Crystal; Space group; Functional; Result
rhombohedral Sn2C3; R-3m; r2SCAN; density of electronic states g(E) within roughly 0.2 eV on either side of the Fermi level 0.230 states/eV per atom
trigonal BaCr2Si2O8; P-3m1; PBE+U; maximum site-projected spin moment 2.850 μ_B